First-principles data

HISS gives the (010) surface of Ca2Pt2In [C2/c] (8.5 Å film) an E_vac − EF of 3.36 eV.

r²SCAN predicts that Zr3RhPd2Al3(10-10) surface [P-62m] (6.2 Å film) has an E_vac − EF of 3.54 eV.

HSE06 gives Mg2Ir3Sb(10-10) surface [P-3m1] (3.8 Å film) an E_vac − EF of 4.06 eV.

r2SCAN+rVV10 gives Zr2AlN(11-20) surface [R-3m] (9.6 Å film) an E_vac − EF of 3.25 eV.